Relaxed structures from a DFT study of these cases:
- a Si vacancy with added H near the interface of pseudomorphic Si0.5Ge0.5 on Si(001)
- a Si vacancy near the interface of pseudomorphic Si0.5Ge0.5 on Si(001)

They can include metastable forms and reference structures, such as a clean host or a free molecule. Learned potentials proposed many of the starting structures, and made any amorphous part.

A periodic cell (Ge60HSi179, charge -2, net moment 1 μB), relaxed in r2SCAN:
240
Lattice="12.174 0 0 0 12.174 0 0 0 33.1968" pbc="T T T"
Ge 7.908 0.603 0.697
Si 11.589 1.826 0.682
Si 3.044 3.03 0.738
Si 6.673 4.274 0.68
Ge 10.343 5.48 0.673
Ge 1.832 6.679 0.723
Si 5.464 7.973 0.694
Ge 9.116 9.171 0.707
Ge 0.627 10.319 0.708
Si 4.266 11.579 0.732
Ge 0.024 0.03 2.119
Si 3.652 1.215 2.119
Ge 7.25 2.46 2.115
Ge 10.995 3.637 2.106
Si 2.413 4.825 2.119
Ge 6.072 6.118 2.061
Ge 9.783 7.325 2.135
Si 1.226 8.505 2.131
Si 4.891 9.77 2.103
Si 8.479 10.97 2.133
Si 1.862 0.623 3.522
Si 5.444 1.8 3.524
Ge 9.126 3.05 3.528
Si 0.624 4.267 3.527
Ge 4.228 5.485 3.508
Ge 7.897 6.739 3.533
Si 11.633 7.888 3.525
Ge 3.055 9.157 3.516
Si 6.681 10.371 3.517
Ge 10.317 11.565 3.514
Si 6.079 0.006 4.908
Ge 1.222 2.437 4.949
Ge 4.861 3.627 4.949
Si 0.021 6.074 4.895
Si 3.645 7.314 4.909
Si 7.284 8.572 4.904
Ge 10.99 9.71 4.913
Si 2.464 11.012 4.912
Ge 9.722 1.22 4.997
Ge 8.495 4.882 4.97
Si 7.848 0.625 6.335
Ge 1.841 6.67 6.319
Ge 5.472 7.914 6.298
Ge 9.119 9.101 6.33
Ge 0.643 10.426 6.34
Si 4.264 11.604 6.285
Si 11.574 1.825 6.38
Si 3.035 3.063 6.37
Si 6.684 4.229 6.36
Ge 10.391 5.487 6.354
Si 7.261 2.423 7.724
Si 10.988 3.635 7.731
Ge 1.202 8.532 7.745
Ge 4.85 9.787 7.71
Ge 8.547 10.997 7.733
Si 0.005 0.046 7.788
Ge 3.655 1.223 7.751
Si 2.461 4.858 7.753
Ge 6.082 6.061 7.759
Si 9.719 7.29 7.764
Ge 9.127 3.025 9.086
Si 7.921 6.704 9.13
Si 10.38 11.558 9.149
Si 1.817 0.627 9.166
Si 5.483 1.871 9.152
Ge 0.627 4.247 9.162
Si 4.244 5.452 9.155
Ge 11.526 7.913 9.188
Ge 3.033 9.16 9.188
Ge 6.698 10.377 9.16
Si 4.832 3.647 10.539
Ge 8.517 4.881 10.523
Si 2.401 11.007 10.546
Ge 6.105 0.071 10.586
Ge 9.738 1.193 10.56
Si 1.26 2.423 10.576
Si 0.037 6.085 10.568
Ge 3.661 7.27 10.588
Ge 7.313 8.506 10.574
Si 10.918 9.764 10.562
Ge 0.587 10.372 11.95
Si 7.936 0.625 12.016
Ge 11.603 1.813 11.983
Si 3.047 3.055 11.959
Ge 6.666 4.23 11.954
Ge 10.376 5.498 11.951
Si 1.822 6.646 11.975
Si 5.489 7.895 11.977
Si 9.127 9.192 11.966
Ge 4.213 11.609 11.962
Si 3.641 1.27 13.356
Si 7.332 2.435 13.378
Ge 10.956 3.663 13.422
Si 2.434 4.853 13.369
Ge 6.057 6.082 13.412
Ge 9.698 7.346 13.367
Ge 1.223 8.492 13.354
Ge 4.888 9.736 13.355
Si 8.559 10.986 13.368
Si 12.158 12.161 13.403
Ge 1.831 0.62 14.758
Ge 5.478 1.846 14.768
Si 9.098 3.063 14.79
Si 0.639 4.279 14.773
Si 4.211 5.463 14.799
Si 7.91 6.668 14.784
Ge 11.541 7.96 14.814
Ge 3.064 9.09 14.814
Ge 6.736 10.386 14.786
Si 10.356 11.561 14.775
Si 6.074 0.029 16.189
Ge 9.699 1.213 16.181
Ge 1.215 2.468 16.207
Si 4.863 3.681 16.178
Si 8.513 4.872 16.169
Ge 0.02 6.082 16.203
Si 3.682 7.264 16.21
Ge 7.326 8.485 16.191
Si 10.931 9.786 16.213
Ge 2.459 10.965 16.232
Si 6.689 4.277 17.546
Si 7.869 0.565 17.593
Si 11.54 1.822 17.585
Si 3.081 3.055 17.581
Si 10.322 5.472 17.562
Si 1.864 6.72 17.589
Si 5.461 7.966 17.591
Si 9.118 9.197 17.598
Si 0.582 10.36 17.584
Si 4.322 11.553 17.605
Si 3.67 1.22 18.934
Si 7.264 2.43 18.912
Si 10.932 3.652 18.932
Si 2.455 4.882 18.935
Si 6.092 6.113 18.907
Si 9.761 7.333 18.903
Si 1.294 8.563 18.946
Si 5.183 9.859 18.987
Si 8.195 10.871 18.991
Si 12.095 12.158 18.955
Si 3.208 9.217 20.228
Si 10.174 11.515 20.23
Si 1.806 0.601 20.265
Si 5.484 1.794 20.336
Si 9.106 3.013 20.279
Si 0.608 4.262 20.273
Si 4.28 5.502 20.294
Si 7.94 6.679 20.268
Si 11.602 7.924 20.27
H 6.961 9.623 20.943
Si 6.139 12.006 21.459
Si 9.693 1.176 21.635
Si 1.211 2.43 21.63
Si 4.873 3.657 21.628
Si 8.524 4.851 21.63
Si 0.01 6.093 21.633
Si 3.674 7.354 21.614
Si 10.939 9.75 21.613
Si 2.48 10.973 21.63
Si 7.351 8.42 21.724
Si 7.819 0.59 22.941
Si 4.337 11.62 22.936
Si 11.542 1.812 22.969
Si 3.046 3.043 22.989
Si 6.695 4.253 23.002
Si 10.353 5.473 22.989
Si 1.846 6.715 22.976
Si 5.479 7.895 23.03
Si 9.164 9.112 23.031
Si 0.617 10.361 22.954
Si 0.002 0.001 24.339
Si 3.655 1.207 24.341
Si 7.314 2.413 24.343
Si 10.954 3.642 24.345
Si 2.44 4.877 24.34
Si 1.216 8.537 24.335
Si 4.874 9.774 24.323
Si 8.509 10.974 24.329
Si 6.085 6.069 24.376
Si 9.762 7.289 24.378
Si 1.825 0.624 25.703
Si 5.477 1.832 25.702
Si 9.126 3.046 25.712
Si 0.61 4.267 25.701
Si 4.256 5.468 25.724
Si 7.919 6.691 25.724
Si 11.584 7.914 25.724
Si 3.052 9.149 25.688
Si 6.697 10.349 25.701
Si 10.339 11.572 25.694
Si 6.087 0.003 27.062
Si 9.743 1.221 27.071
Si 1.214 2.444 27.07
Si 4.871 3.643 27.08
Si 8.529 4.867 27.085
Si 0.01 6.088 27.081
Si 3.648 7.317 27.058
Si 7.305 8.527 27.07
Si 10.953 9.75 27.067
Si 2.433 10.968 27.058
Si 7.909 0.612 28.427
Si 11.566 1.837 28.435
Si 3.042 3.046 28.436
Si 6.697 4.258 28.44
Si 10.352 5.485 28.442
Si 1.835 6.705 28.437
Si 5.475 7.912 28.423
Si 9.128 9.138 28.434
Si 0.612 10.361 28.423
Si 4.26 11.57 28.423
Si 0.013 0.011 29.793
Si 3.65 1.218 29.794
Si 7.301 2.43 29.803
Si 10.959 3.657 29.803
Si 2.444 4.878 29.797
Si 6.08 6.087 29.793
Si 9.734 7.312 29.797
Si 1.217 8.539 29.79
Si 4.867 9.74 29.78
Si 8.52 10.967 29.796
Si 11.563 7.928 31.147
Si 6.684 10.354 31.148
Si 10.357 11.58 31.146
Si 1.837 0.61 31.17
Si 5.465 1.831 31.165
Si 9.13 3.044 31.159
Si 0.622 4.261 31.157
Si 4.263 5.484 31.171
Si 7.9 6.703 31.155
Si 3.049 9.14 31.154
Si 9.767 1.227 32.52
Si 1.238 2.441 32.534
Si 4.848 3.652 32.54
Si 8.484 4.862 32.506
Si 0.007 6.098 32.488
Si 3.668 7.325 32.522
Si 7.278 8.53 32.513
Si 10.957 9.755 32.5
Si 2.472 10.963 32.53
Si 6.056 12.169 32.515

A periodic cell (Ge60HSi179, charge -1, net moment 2 μB), relaxed in r2SCAN:
240
Lattice="12.174 0 0 0 12.174 0 0 0 33.1968" pbc="T T T"
Ge 7.913 0.598 0.697
Si 11.593 1.821 0.681
Si 3.048 3.026 0.737
Si 6.678 4.268 0.678
Ge 10.349 5.474 0.673
Ge 1.837 6.674 0.722
Si 5.469 7.967 0.695
Ge 9.121 9.165 0.707
Ge 0.632 10.314 0.706
Si 4.271 11.575 0.732
Ge 0.025 0.023 2.118
Si 3.653 1.21 2.118
Ge 7.251 2.454 2.115
Ge 10.996 3.63 2.106
Si 2.415 4.819 2.118
Ge 6.075 6.11 2.06
Ge 9.786 7.318 2.135
Si 1.229 8.499 2.13
Si 4.893 9.764 2.103
Si 8.481 10.963 2.131
Si 1.862 0.616 3.521
Si 5.444 1.794 3.523
Ge 9.126 3.044 3.527
Si 0.625 4.26 3.526
Ge 4.229 5.478 3.506
Ge 7.899 6.731 3.533
Si 11.635 7.881 3.524
Ge 3.056 9.15 3.516
Si 6.682 10.364 3.516
Ge 10.317 11.558 3.513
Ge 1.219 2.429 4.948
Ge 4.858 3.62 4.949
Si 0.02 6.066 4.895
Si 3.644 7.306 4.909
Si 7.282 8.563 4.902
Ge 10.988 9.701 4.912
Si 2.462 11.004 4.911
Si 6.076 12.173 4.906
Ge 9.72 1.212 4.995
Ge 8.493 4.873 4.97
Si 7.844 0.617 6.333
Ge 1.839 6.661 6.319
Ge 5.469 7.905 6.297
Ge 9.116 9.09 6.328
Ge 0.639 10.417 6.339
Si 4.261 11.597 6.285
Si 11.57 1.816 6.379
Si 3.032 3.056 6.37
Si 6.68 4.221 6.359
Ge 10.389 5.478 6.353
Si 7.255 2.415 7.722
Si 10.983 3.625 7.731
Ge 1.196 8.522 7.744
Ge 4.844 9.777 7.707
Ge 8.54 10.987 7.728
Si 12.173 0.036 7.787
Ge 3.65 1.215 7.75
Si 2.455 4.849 7.754
Ge 6.075 6.052 7.76
Si 9.712 7.278 7.762
Ge 9.119 3.016 9.084
Si 7.914 6.692 9.13
Si 10.371 11.548 9.144
Si 1.81 0.616 9.163
Si 5.477 1.864 9.152
Ge 0.621 4.236 9.163
Si 4.237 5.443 9.158
Ge 11.517 7.9 9.186
Ge 3.027 9.151 9.186
Ge 6.691 10.367 9.156
Si 4.827 3.639 10.543
Ge 8.507 4.869 10.526
Si 2.392 10.997 10.544
Ge 6.097 0.061 10.581
Ge 9.723 1.181 10.553
Si 1.253 2.408 10.575
Si 0.022 6.072 10.568
Ge 3.649 7.262 10.589
Ge 7.303 8.495 10.57
Si 10.903 9.752 10.556
Ge 0.57 10.364 11.94
Si 7.924 0.616 12.014
Ge 11.587 1.803 11.972
Si 3.043 3.036 11.959
Ge 6.66 4.22 11.964
Ge 10.362 5.486 11.957
Si 1.805 6.636 11.972
Si 5.48 7.882 11.974
Si 9.114 9.181 11.964
Ge 4.205 11.6 11.959
Ge 1.192 8.483 13.346
Ge 4.876 9.724 13.346
Si 3.642 1.254 13.365
Si 7.323 2.419 13.386
Ge 10.942 3.643 13.421
Si 2.416 4.834 13.355
Ge 6.051 6.079 13.419
Ge 9.681 7.339 13.371
Si 8.544 10.977 13.364
Si 12.134 12.151 13.39
Ge 1.804 0.618 14.735
Ge 5.481 1.82 14.793
Si 9.086 3.047 14.797
Si 0.624 4.266 14.765
Si 4.196 5.428 14.777
Si 7.9 6.67 14.803
Ge 11.515 7.957 14.823
Ge 3.042 9.074 14.787
Ge 6.721 10.373 14.78
Si 10.336 11.555 14.772
Ge 9.69 1.197 16.194
Ge 1.21 2.46 16.201
Si 4.86 3.667 16.183
Si 8.504 4.861 16.171
Ge 12.164 6.064 16.191
Si 3.622 7.221 16.163
Ge 7.309 8.499 16.214
Si 10.888 9.788 16.222
Ge 2.406 10.951 16.186
Si 6.088 12.168 16.218
Si 6.688 4.266 17.549
Si 5.417 7.849 17.519
Si 4.253 11.569 17.549
Si 7.882 0.535 17.643
Si 11.54 1.825 17.581
Si 3.077 3.043 17.58
Si 10.306 5.462 17.565
Si 1.828 6.687 17.577
Si 0.552 10.353 17.57
Si 9.095 9.196 17.652
Si 4.745 9.67 18.825
Si 12.159 0.006 18.94
Si 3.681 1.21 18.937
Si 7.294 2.43 18.912
Si 10.936 3.652 18.933
Si 2.444 4.864 18.934
Si 6.087 6.088 18.927
Si 9.718 7.309 18.915
Si 1.173 8.514 18.915
Si 8.389 10.924 19.124
H 5.921 9.985 19.673
Si 1.835 0.607 20.275
Si 5.522 1.761 20.309
Si 9.112 3.052 20.288
Si 0.606 4.259 20.279
Si 4.272 5.464 20.29
Si 7.889 6.776 20.294
Si 11.539 7.906 20.283
Si 2.993 9.115 20.269
Si 10.322 11.571 20.285
Si 6.222 12.034 21.547
Si 1.231 2.435 21.637
Si 4.894 3.624 21.633
Si 8.514 4.909 21.622
Si 0.011 6.091 21.64
Si 3.676 7.312 21.632
Si 7.324 8.696 21.566
Si 10.97 9.754 21.643
Si 2.467 10.961 21.636
Si 9.747 1.228 21.652
Si 5.536 7.963 22.939
Si 4.35 11.562 22.931
Si 7.914 0.605 22.987
Si 11.578 1.836 22.998
Si 3.063 3.039 22.992
Si 6.708 4.271 22.993
Si 10.35 5.489 22.991
Si 1.848 6.7 22.993
Si 9.134 9.141 22.987
Si 0.633 10.355 22.992
Si 3.686 1.196 24.321
Si 7.323 2.438 24.347
Si 6.098 6.119 24.324
Si 4.887 9.747 24.333
Si 0.015 0.005 24.355
Si 10.967 3.663 24.355
Si 2.452 4.87 24.35
Si 9.752 7.319 24.351
Si 1.233 8.527 24.354
Si 8.545 10.967 24.356
Si 1.854 0.613 25.697
Si 5.492 1.828 25.699
Si 9.143 3.048 25.715
Si 0.622 4.271 25.712
Si 4.282 5.49 25.699
Si 7.923 6.702 25.703
Si 11.579 7.919 25.715
Si 3.065 9.138 25.702
Si 6.71 10.351 25.703
Si 10.363 11.571 25.72
Si 6.099 0.003 27.064
Si 9.754 1.224 27.079
Si 1.236 2.44 27.064
Si 4.885 3.656 27.06
Si 8.532 4.876 27.071
Si 0.014 6.095 27.079
Si 3.663 7.309 27.064
Si 7.314 8.526 27.068
Si 10.97 9.745 27.079
Si 2.45 10.962 27.064
Si 7.92 0.612 28.432
Si 11.586 1.833 28.433
Si 3.059 3.053 28.427
Si 6.706 4.259 28.432
Si 10.358 5.484 28.435
Si 1.842 6.705 28.436
Si 5.487 7.911 28.426
Si 9.137 9.135 28.435
Si 0.627 10.357 28.43
Si 4.273 11.571 28.427
Si 0.022 0.008 29.796
Si 3.66 1.223 29.79
Si 7.308 2.431 29.8
Si 10.97 3.655 29.797
Si 2.451 4.877 29.794
Si 6.089 6.084 29.792
Si 9.74 7.307 29.797
Si 1.23 8.535 29.795
Si 4.877 9.738 29.782
Si 8.528 10.964 29.798
Si 11.57 7.923 31.145
Si 10.364 11.576 31.147
Si 1.847 0.611 31.168
Si 5.474 1.831 31.164
Si 9.14 3.04 31.154
Si 0.629 4.259 31.154
Si 4.27 5.482 31.169
Si 7.907 6.697 31.156
Si 3.059 9.137 31.157
Si 6.692 10.351 31.15
Si 9.772 1.223 32.519
Si 1.242 2.438 32.533
Si 4.853 3.649 32.539
Si 8.492 4.856 32.505
Si 0.013 6.094 32.488
Si 3.675 7.32 32.523
Si 7.284 8.524 32.513
Si 10.962 9.749 32.499
Si 2.479 10.961 32.529
Si 6.062 12.166 32.515

A periodic cell (Ge60HSi179, charge +1), relaxed in HSE06:
240
Lattice="12.174 0 0 0 12.174 0 0 0 33.1968" pbc="T T T"
Ge 7.912 0.607 0.687
Si 11.594 1.829 0.669
Si 3.045 3.031 0.728
Si 6.671 4.278 0.669
Ge 10.347 5.482 0.665
Ge 1.836 6.679 0.713
Si 5.466 7.979 0.686
Ge 9.12 9.174 0.701
Ge 0.634 10.323 0.694
Si 4.271 11.584 0.722
Ge 0.027 0.029 2.109
Si 3.652 1.215 2.109
Ge 7.247 2.461 2.106
Ge 10.998 3.635 2.097
Si 2.413 4.821 2.11
Ge 6.072 6.12 2.052
Ge 9.788 7.326 2.13
Si 1.23 8.505 2.122
Si 4.894 9.774 2.095
Si 8.479 10.971 2.126
Si 1.866 0.615 3.514
Si 5.444 1.791 3.516
Ge 9.128 3.044 3.52
Si 0.629 4.258 3.52
Ge 4.23 5.475 3.5
Ge 7.9 6.732 3.527
Si 11.641 7.88 3.518
Ge 3.06 9.151 3.508
Si 6.683 10.365 3.51
Ge 10.32 11.559 3.507
Ge 1.224 2.426 4.944
Ge 4.861 3.616 4.945
Si 0.026 6.062 4.888
Si 3.645 7.303 4.902
Si 7.283 8.564 4.897
Ge 10.993 9.699 4.906
Si 2.466 11.003 4.906
Si 6.079 12.17 4.899
Ge 9.724 1.211 4.993
Ge 8.496 4.872 4.967
Si 7.848 0.609 6.327
Ge 1.845 6.65 6.316
Ge 5.474 7.894 6.292
Ge 9.123 9.079 6.324
Ge 0.645 10.411 6.338
Si 4.266 11.59 6.277
Si 11.578 1.806 6.378
Si 3.037 3.048 6.368
Si 6.688 4.209 6.357
Ge 10.398 5.468 6.35
Ge 3.656 1.204 7.748
Si 7.264 2.402 7.718
Si 10.996 3.613 7.73
Ge 1.197 8.508 7.744
Ge 4.848 9.768 7.701
Ge 8.55 10.978 7.723
Si 0.007 0.029 7.789
Si 2.465 4.837 7.754
Ge 6.081 6.039 7.757
Si 9.719 7.265 7.762
Si 5.487 1.848 9.146
Ge 9.133 2.994 9.081
Si 7.923 6.673 9.128
Ge 6.7 10.352 9.15
Si 10.383 11.53 9.143
Si 1.819 0.604 9.166
Ge 0.635 4.216 9.167
Si 4.247 5.422 9.158
Ge 11.524 7.877 9.196
Ge 3.031 9.136 9.184
Si 4.838 3.616 10.54
Ge 8.517 4.845 10.521
Si 2.397 10.982 10.543
Ge 6.112 0.045 10.577
Ge 9.742 1.158 10.559
Si 1.271 2.392 10.585
Si 0.032 6.044 10.581
Ge 3.657 7.244 10.585
Ge 7.313 8.478 10.566
Si 10.911 9.733 10.559
Ge 0.58 10.345 11.947
Si 7.939 0.591 12.015
Ge 11.609 1.775 11.986
Si 3.063 3.016 11.966
Ge 6.673 4.187 11.961
Ge 10.369 5.441 11.969
Si 1.824 6.607 11.977
Si 5.493 7.855 11.97
Si 9.124 9.158 11.965
Ge 4.217 11.582 11.951
Ge 1.209 8.459 13.344
Ge 4.892 9.704 13.336
Si 3.659 1.228 13.367
Si 7.338 2.388 13.389
Si 2.437 4.812 13.363
Ge 6.061 6.045 13.411
Ge 9.694 7.309 13.364
Si 8.562 10.953 13.364
Si 12.153 12.12 13.415
Ge 10.941 3.594 13.451
Ge 1.837 0.596 14.76
Ge 5.494 1.798 14.794
Si 9.079 2.979 14.838
Si 0.643 4.234 14.759
Si 4.22 5.408 14.791
Si 7.916 6.615 14.788
Ge 11.537 7.918 14.818
Ge 3.071 9.049 14.793
Ge 6.737 10.345 14.776
Si 10.342 11.526 14.788
Ge 1.205 2.434 16.208
Si 4.864 3.636 16.186
Si 8.519 4.819 16.174
Ge 0.026 6.032 16.183
Si 3.644 7.212 16.181
Ge 7.346 8.457 16.179
Si 10.936 9.758 16.206
Ge 2.432 10.903 16.217
Si 6.104 12.138 16.217
Ge 9.664 1.112 16.267
Si 6.699 4.211 17.54
Si 10.35 5.394 17.543
Si 5.494 7.819 17.539
Si 11.534 1.789 17.597
Si 3.067 3.038 17.577
Si 1.856 6.673 17.588
Si 9.162 9.077 17.605
Si 0.569 10.335 17.594
Si 4.305 11.592 17.6
Si 7.825 0.414 17.749
Si 4.692 9.624 18.764
Si 7.283 2.388 18.94
Si 10.946 3.616 18.943
Si 2.45 4.854 18.945
Si 6.114 6.03 18.929
Si 9.806 7.23 18.884
Si 1.222 8.509 18.913
Si 12.12 12.146 18.949
Si 3.633 1.225 18.961
Si 8.394 10.656 19.159
Si 7.958 6.705 20.235
Si 1.783 0.616 20.294
Si 5.434 1.912 20.314
Si 9.108 3.04 20.289
Si 0.604 4.26 20.285
Si 4.265 5.508 20.29
Si 11.583 7.899 20.293
Si 3.033 9.158 20.326
Si 10.283 11.522 20.321
H 6.301 11.185 20.822
Si 7.425 8.714 21.327
Si 9.718 1.219 21.65
Si 8.531 4.889 21.638
Si 0.026 6.09 21.649
Si 3.68 7.337 21.641
Si 6.013 0.153 21.728
Si 1.208 2.45 21.654
Si 4.853 3.719 21.675
Si 11.001 9.741 21.657
Si 2.438 11.004 21.661
Si 5.575 8.079 22.828
Si 9.123 9.18 22.933
Si 7.904 0.659 23.027
Si 11.551 1.842 23.001
Si 3.028 3.081 23.014
Si 6.703 4.318 23.001
Si 10.356 5.501 22.994
Si 1.848 6.726 23.004
Si 0.629 10.37 23.019
Si 4.223 11.638 23.053
Si 6.123 6.212 24.271
Si 9.723 7.343 24.32
Si 4.894 9.782 24.323
Si 8.516 10.981 24.342
Si 12.172 0.026 24.365
Si 3.626 1.279 24.398
Si 7.303 2.492 24.374
Si 10.956 3.677 24.36
Si 2.438 4.909 24.367
Si 1.231 8.545 24.364
Si 1.808 0.65 25.738
Si 5.479 1.87 25.724
Si 9.134 3.08 25.727
Si 0.606 4.298 25.719
Si 4.294 5.555 25.663
Si 7.918 6.742 25.699
Si 11.554 7.953 25.696
Si 3.07 9.155 25.697
Si 6.7 10.38 25.709
Si 10.341 11.588 25.712
Si 4.886 3.718 27.05
Si 6.09 0.033 27.069
Si 9.738 1.243 27.076
Si 1.21 2.479 27.087
Si 8.52 4.909 27.07
Si 12.161 6.126 27.067
Si 3.66 7.336 27.063
Si 7.307 8.555 27.071
Si 10.955 9.767 27.073
Si 2.448 10.984 27.059
Si 7.911 0.633 28.434
Si 11.564 1.854 28.439
Si 3.057 3.094 28.416
Si 6.701 4.291 28.434
Si 10.344 5.51 28.434
Si 1.826 6.729 28.42
Si 5.482 7.934 28.426
Si 9.129 9.158 28.436
Si 0.621 10.374 28.418
Si 4.266 11.594 28.426
Si 0.018 0.025 29.786
Si 3.658 1.254 29.776
Si 7.3 2.455 29.796
Si 10.954 3.678 29.795
Si 2.438 4.905 29.786
Si 6.082 6.109 29.793
Si 9.73 7.329 29.796
Si 1.222 8.554 29.785
Si 4.872 9.76 29.778
Si 8.522 10.985 29.797
Si 0.621 4.274 31.145
Si 11.566 7.938 31.137
Si 3.054 9.153 31.146
Si 6.688 10.367 31.145
Si 10.363 11.591 31.139
Si 1.846 0.63 31.153
Si 5.468 1.849 31.157
Si 9.13 3.057 31.152
Si 4.26 5.501 31.162
Si 7.901 6.715 31.156
Si 6.057 0.008 32.506
Si 9.771 1.237 32.509
Si 1.239 2.452 32.521
Si 4.844 3.665 32.529
Si 8.483 4.871 32.5
Si 0.008 6.107 32.477
Si 3.67 7.337 32.515
Si 7.279 8.541 32.508
Si 10.959 9.763 32.49
Si 2.479 10.978 32.515
